DFT results

| crystal | space group | system | functional | result |
|---|---|---|---|---|
| Zr5FeRu4 | P4/mmm, no. 123 | 99Ru Mössbauer spectrum | r2SCAN | mean isomer shift δ with respect to metallic ruthenium -0.04 mm/s |
| Ta10W | C2/m, no. 12 | - | r2SCAN | elastic modulus c44 65.5 GPa; elastic modulus c55 63.6 GPa; elastic modulus c66 71.0 GPa; elastic modulus c15 -4.2 GPa; elastic modulus c25 5.9 GPa; elastic modulus c35 -4.6 GPa |